DFT results

[r²SCAN] MoRuAl₄ [Cmmm], (100) slab, film 6.8 angstroms in thickness: surface energy = 1.66 J/m²
[MACE-MPA-0 (machine-learned potential)] Sc3Co2Zn [P4/mmm], (101) surface, 8.9 Å film: surface energy = 1.74 J/m²
[PBEsol] VMo2B2 [P4/mbm], (101) surface, 5.5 Å film: surface energy = 3.85 J/m²
[LDA] MgSc₂Hf [R3̄m], (101̄0) slab, film 9.2 angstroms in thickness (remark: doubtful: it includes the strain energy of another functional's geometry): surface energy = 1.53 J/m²
[r²SCAN+D3(BJ)-ATM+SOC] MgGaAs [C2], (100) slab, film 11.1 angstroms in thickness (remark: doubtful: it includes the strain energy of another functional's geometry): surface energy = 0.66 J/m²
[EAM (force field)] Pt₂PdNi₆ [P4₂/mnm], (100) slab, film 15.3 angstroms in thickness: surface energy = 2.47 J/m²
[PBEsol] Rh₂CoSn [I4/mmm], (100) slab, film 6.0 angstroms in thickness: surface energy = 2.01 J/m²
[HSE06] CsYSnCl6 [P312], (11-20) surface, 7.2 Å film (remark: doubtful: it includes the strain energy of another functional's geometry): surface energy = 0.12 J/m²
[HSE06] Sc₂NiAg [P4/mmm], (110) slab, film 6.7 angstroms in thickness (remark: doubtful: it includes the strain energy of another functional's geometry): surface energy = 1.23 J/m²
[PET-MAD-S 1.6 (machine-learned potential)] Y₃ScC₂Se₂ [P3m1], (112̄0) slab, film 7.3 angstroms in thickness: surface energy = 1.33 J/m²
[r²SCAN+D3(BJ)] Sr₄Ag [I4/m], (001) slab, film 8.1 angstroms in thickness: surface energy = 0.56 J/m²
[PET-MAD-S 1.6 (machine-learned potential)] ordered Sr₀.₇Ca₀.₃ [P1̄], (001) slab, film 10.2 angstroms in thickness: surface energy = 0.48 J/m²